Calculated properties

Sn<sub>2</sub>NiBa<sub>3</sub>O<sub>9</sub> (space group P-3m1); r2SCAN+U; spin polarization at E<sub>F</sub>: 99 %